With scalar-relativistic CCSD(T), we obtain for an isolated pair of neutral Ar and K atoms (lowest electronic state found, relative to the separate atoms) (remark: not checked against measurements) an interaction energy (2.8 Å apart) of 0.255 eV, an interaction energy (3 Å apart) of 0.146 eV, an interaction energy (3.25 Å apart) of 0.082 eV and an interaction energy (3.5 Å apart) of 0.050 eV.

Calculations on the isolated neutral O–La diatomic system (lowest electronic state found, relative to the separated-atom limit) with scalar-relativistic Hartree-Fock (remark: not checked against measurements) yield an interaction energy (0.6 Å apart) of 500.7 eV, an interaction energy (0.7 Å apart) of 307.8 eV, an interaction energy (0.8 Å apart) of 189.4 eV, an interaction energy (0.9 Å apart) of 112.2 eV, an interaction energy (1 Å apart) of 63.51 eV and an interaction energy (1.1 Å apart) of 34.50 eV.

With scalar-relativistic r²SCAN, we obtain for an isolated pair of neutral Sn atoms (lowest electronic state found, relative to the separate atoms) (remark: not checked against measurements) an interaction energy (1.4 Å apart) of 47.98 eV, an interaction energy (1.5 Å apart) of 31.00 eV, an interaction energy (1.6 Å apart) of 19.87 eV, an interaction energy (1.8 Å apart) of 7.523 eV, an interaction energy (2 Å apart) of 1.984 eV and an interaction energy (2.2 Å apart) of -0.759 eV.

With scalar-relativistic LDA, we obtain for the isolated neutral He–Se diatomic system (lowest electronic state found, relative to the separated-atom limit) (remark: not checked against measurements) an interaction energy (0.3 Å apart) of 567.8 eV, an interaction energy (0.35 Å apart) of 396.2 eV, an interaction energy (0.4 Å apart) of 288.3 eV, an interaction energy (0.45 Å apart) of 215.4 eV, an interaction energy (0.5 Å apart) of 163.0 eV and an interaction energy (0.6 Å apart) of 94.28 eV.

Calculations on the isolated neutral Be–Pt diatomic system (lowest electronic state found, relative to the separated-atom limit) with scalar-relativistic PBE0 (remark: not checked against measurements) yield an interaction energy (0.15 Å apart) of 9052.0 eV, an interaction energy (0.2 Å apart) of 4995.9 eV, an interaction energy (0.25 Å apart) of 3059.6 eV, an interaction energy (0.3 Å apart) of 2009.7 eV, an interaction energy (0.35 Å apart) of 1370.5 eV and an interaction energy (0.4 Å apart) of 956.9 eV.

Calculations on the isolated neutral H–Zn diatomic system (lowest electronic state found, relative to the separated-atom limit) with scalar-relativistic ωB97M-V (remark: not checked against measurements) yield an interaction energy (1.2 Å apart) of 0.425 eV, an interaction energy (1.3 Å apart) of -0.351 eV and an interaction energy (1.4 Å apart) of -0.773 eV.

With scalar-relativistic Hartree-Fock, we obtain for an isolated pair of neutral S and Sb atoms (lowest electronic state found, relative to the separate atoms) (remark: not checked against measurements) an interaction energy (1.2 Å apart) of 64.13 eV, an interaction energy (1.3 Å apart) of 43.24 eV, an interaction energy (1.4 Å apart) of 28.38 eV, an interaction energy (1.5 Å apart) of 17.91 eV, an interaction energy (1.6 Å apart) of 10.69 eV and an interaction energy (1.8 Å apart) of 2.727 eV.

Calculations on the isolated neutral Ag–Os diatomic system (lowest electronic state found, relative to the separated-atom limit) with scalar-relativistic Hartree-Fock (remark: not checked against measurements) yield an interaction energy (0.9 Å apart) of 426.3 eV and an interaction energy (1 Å apart) of 261.7 eV.

With scalar-relativistic Hartree-Fock, we obtain for the isolated neutral Rb–Mo diatomic system (lowest electronic state found, relative to the separated-atom limit) (remark: not checked against measurements) an interaction energy (1.4 Å apart) of 44.06 eV, an interaction energy (1.5 Å apart) of 31.16 eV, an interaction energy (1.6 Å apart) of 22.05 eV, an interaction energy (1.8 Å apart) of 11.55 eV, an interaction energy (2 Å apart) of 6.480 eV and an interaction energy (2.2 Å apart) of 3.833 eV.

With scalar-relativistic r²SCAN, we obtain for an isolated pair of neutral He and Ta atoms (lowest electronic state found, relative to the separate atoms) (remark: not checked against measurements) an interaction energy (0.35 Å apart) of 664.2 eV, an interaction energy (0.4 Å apart) of 469.7 eV, an interaction energy (0.45 Å apart) of 339.0 eV and an interaction energy (0.5 Å apart) of 248.7 eV.

With scalar-relativistic r²SCAN, we obtain for the isolated neutral O–P diatomic system (lowest electronic state found, relative to the separated-atom limit) (remark: not checked against measurements) an interaction energy (0.1 Å apart) of 9043.4 eV, an interaction energy (0.125 Å apart) of 6354.1 eV, an interaction energy (0.15 Å apart) of 4702.8 eV, an interaction energy (0.2 Å apart) of 2832.6 eV, an interaction energy (0.25 Å apart) of 1816.0 eV and an interaction energy (0.3 Å apart) of 1205.7 eV.

With scalar-relativistic r²SCAN, we obtain for the isolated neutral Kr–Ag diatomic system (lowest electronic state found, relative to the separated-atom limit) (remark: not checked against measurements) an interaction energy (0.7 Å apart) of 837.5 eV, an interaction energy (0.8 Å apart) of 515.6 eV, an interaction energy (0.9 Å apart) of 315.6 eV, an interaction energy (1 Å apart) of 195.1 eV, an interaction energy (1.1 Å apart) of 123.3 eV and an interaction energy (1.2 Å apart) of 79.74 eV.

With scalar-relativistic CCSD(T), we obtain for the isolated neutral Cl–Sn diatomic system (lowest electronic state found, relative to the separated-atom limit) (remark: not checked against measurements; less sure, as one determinant describes the pair poorly) an interaction energy (0.5 Å apart) of 1547.9 eV.

With scalar-relativistic LDA, we obtain for the isolated neutral Ta–W diatomic system (lowest electronic state found, relative to the separated-atom limit) (remark: not checked against measurements; lacks spin-orbit coupling, which matters here) an interaction energy (1.1 Å apart) of 149.0 eV, an interaction energy (1.2 Å apart) of 86.72 eV, an interaction energy (1.3 Å apart) of 48.87 eV, an interaction energy (1.4 Å apart) of 25.69 eV, an interaction energy (1.5 Å apart) of 11.63 eV and an interaction energy (1.6 Å apart) of 3.345 eV.

With scalar-relativistic LDA, we obtain for the isolated neutral Si–Sb diatomic system (lowest electronic state found, relative to the separated-atom limit) (remark: not checked against measurements; the basis may hold a barely bound electron too tightly) an interaction energy (0.4 Å apart) of 2482.1 eV.

With scalar-relativistic CCSD(T), we obtain for an isolated pair of neutral Co and Re atoms (lowest electronic state found, relative to the separate atoms) (remark: not checked against measurements; lacks spin-orbit coupling, which matters here; less sure, as one determinant describes the pair poorly) an interaction energy (1.6 Å apart) of 5.302 eV and an interaction energy (2 Å apart) of -0.116 eV.

With scalar-relativistic LDA, we obtain for the isolated neutral N–Cs diatomic system (lowest electronic state found, relative to the separated-atom limit) (remark: not checked against measurements) an interaction energy (1.1 Å apart) of 39.68 eV, an interaction energy (1.2 Å apart) of 23.12 eV, an interaction energy (1.3 Å apart) of 13.00 eV, an interaction energy (1.4 Å apart) of 6.896 eV, an interaction energy (1.5 Å apart) of 3.269 eV and an interaction energy (1.6 Å apart) of 1.166 eV.

Calculations on the isolated neutral C–Ba diatomic system (lowest electronic state found, relative to the separated-atom limit) with scalar-relativistic r²SCAN (remark: not checked against measurements) yield an interaction energy (0.45 Å apart) of 940.1 eV, an interaction energy (0.5 Å apart) of 698.3 eV, an interaction energy (0.6 Å apart) of 401.0 eV, an interaction energy (0.7 Å apart) of 244.2 eV, an interaction energy (0.8 Å apart) of 154.9 eV and an interaction energy (0.9 Å apart) of 99.05 eV.

With scalar-relativistic Hartree-Fock, we obtain for the isolated neutral K–V diatomic system (lowest electronic state found, relative to the separated-atom limit) (remark: not checked against measurements) an interaction energy (0.5 Å apart) of 902.6 eV, an interaction energy (0.6 Å apart) of 536.0 eV, an interaction energy (0.7 Å apart) of 321.3 eV, an interaction energy (0.8 Å apart) of 195.2 eV, an interaction energy (0.9 Å apart) of 125.7 eV and an interaction energy (1 Å apart) of 85.86 eV.

With scalar-relativistic LDA, we obtain for the isolated neutral He–Cs diatomic system (lowest electronic state found, relative to the separated-atom limit) (remark: not checked against measurements) an interaction energy (0.35 Å apart) of 665.4 eV, an interaction energy (0.4 Å apart) of 483.7 eV, an interaction energy (0.45 Å apart) of 363.5 eV, an interaction energy (0.5 Å apart) of 279.5 eV, an interaction energy (0.6 Å apart) of 171.2 eV and an interaction energy (0.7 Å apart) of 107.7 eV.

With scalar-relativistic r²SCAN, we obtain for the isolated neutral Zr–Te diatomic system (lowest electronic state found, relative to the separated-atom limit) (remark: not checked against measurements) an interaction energy (0.35 Å apart) of 8218.6 eV, an interaction energy (0.4 Å apart) of 5636.5 eV, an interaction energy (0.45 Å apart) of 4028.9 eV, an interaction energy (0.5 Å apart) of 2990.8 eV, an interaction energy (0.6 Å apart) of 1731.1 eV and an interaction energy (0.7 Å apart) of 1019.0 eV.

Calculations on the isolated neutral Sb–Te diatomic system (lowest electronic state found, relative to the separated-atom limit) with scalar-relativistic PBE0 (remark: not checked against measurements) yield an interaction energy (0.8 Å apart) of 763.0 eV, an interaction energy (0.9 Å apart) of 486.1 eV, an interaction energy (1 Å apart) of 308.9 eV, an interaction energy (1.1 Å apart) of 198.7 eV, an interaction energy (1.2 Å apart) of 130.1 eV and an interaction energy (1.3 Å apart) of 86.66 eV.

Calculations on the isolated neutral Si–Pd diatomic system (lowest electronic state found, relative to the separated-atom limit) with scalar-relativistic MP2 (remark: not checked against measurements; less sure, as one determinant describes the pair poorly) yield an interaction energy (0.8 Å apart) of 261.9 eV.

With scalar-relativistic ωB97M-V, we obtain for the isolated neutral Na–Hf diatomic system (lowest electronic state found, relative to the separated-atom limit) (remark: not checked against measurements) an interaction energy (0.25 Å apart) of 7566.5 eV, an interaction energy (0.3 Å apart) of 4846.3 eV, an interaction energy (0.35 Å apart) of 3208.1 eV, an interaction energy (0.4 Å apart) of 2213.2 eV, an interaction energy (0.45 Å apart) of 1577.9 eV and an interaction energy (0.5 Å apart) of 1148.1 eV.

With scalar-relativistic r²SCAN, we obtain for the isolated neutral N–Cu diatomic system (lowest electronic state found, relative to the separated-atom limit) (remark: not checked against measurements) an interaction energy (0.4 Å apart) of 814.5 eV, an interaction energy (0.45 Å apart) of 569.7 eV, an interaction energy (0.5 Å apart) of 401.1 eV, an interaction energy (0.6 Å apart) of 208.5 eV, an interaction energy (0.7 Å apart) of 115.8 eV and an interaction energy (0.8 Å apart) of 67.33 eV.

Calculations on the isolated neutral S–Co diatomic system (lowest electronic state found, relative to the separated-atom limit) with scalar-relativistic Hartree-Fock (remark: not checked against measurements) yield an interaction energy (1.8 Å apart) of 0.696 eV.

With scalar-relativistic CCSD(T), we obtain for the isolated neutral Sc–Te diatomic system (lowest electronic state found, relative to the separated-atom limit) (remark: not checked against measurements) an interaction energy (1.3 Å apart) of 55.28 eV, an interaction energy (1.4 Å apart) of 37.49 eV, an interaction energy (1.5 Å apart) of 25.35 eV, an interaction energy (1.6 Å apart) of 16.54 eV, an interaction energy (1.8 Å apart) of 5.715 eV and an interaction energy (2 Å apart) of 0.220 eV.

Calculations on an isolated pair of neutral Re atoms (lowest electronic state found, relative to the separate atoms) with scalar-relativistic Hartree-Fock (remark: not checked against measurements) yield an interaction energy (0.45 Å apart) of 7424.0 eV, an interaction energy (0.5 Å apart) of 5219.0 eV, an interaction energy (0.6 Å apart) of 2630.6 eV, an interaction energy (0.7 Å apart) of 1425.9 eV, an interaction energy (0.8 Å apart) of 809.2 eV and an interaction energy (0.9 Å apart) of 472.1 eV.

With scalar-relativistic MP2, we obtain for the isolated neutral Ti–Ru diatomic system (lowest electronic state found, relative to the separated-atom limit) (remark: not checked against measurements; less sure, as one determinant describes the pair poorly; far from CCSD(T), as second order isn't enough) an interaction energy (1.3 Å apart) of 11.15 eV, an interaction energy (1.4 Å apart) of 1.437 eV and an interaction energy (1.5 Å apart) of -4.262 eV.

Calculations on the isolated neutral Rh–Cs diatomic system (lowest electronic state found, relative to the separated-atom limit) with scalar-relativistic LDA (remark: not checked against measurements) yield an interaction energy (0.8 Å apart) of 671.9 eV, an interaction energy (0.9 Å apart) of 425.5 eV, an interaction energy (1 Å apart) of 267.4 eV, an interaction energy (1.1 Å apart) of 166.8 eV, an interaction energy (1.2 Å apart) of 103.7 eV and an interaction energy (1.3 Å apart) of 64.07 eV.

With scalar-relativistic Hartree-Fock, we obtain for the isolated neutral He–Pd diatomic system (lowest electronic state found, relative to the separated-atom limit) (remark: not checked against measurements) an interaction energy (0.7 Å apart) of 66.22 eV, an interaction energy (0.8 Å apart) of 40.17 eV, an interaction energy (0.9 Å apart) of 24.81 eV, an interaction energy (1 Å apart) of 15.42 eV, an interaction energy (1.1 Å apart) of 9.613 eV and an interaction energy (1.2 Å apart) of 6.023 eV.

Calculations on the isolated neutral Zr–Bi diatomic system (lowest electronic state found, relative to the separated-atom limit) with scalar-relativistic Hartree-Fock (remark: not checked against measurements) yield an interaction energy (0.35 Å apart) of 11138.7 eV, an interaction energy (0.4 Å apart) of 7674.7 eV, an interaction energy (0.45 Å apart) of 5376.3 eV, an interaction energy (0.5 Å apart) of 3860.1 eV, an interaction energy (0.6 Å apart) of 2143.5 eV and an interaction energy (0.7 Å apart) of 1266.2 eV.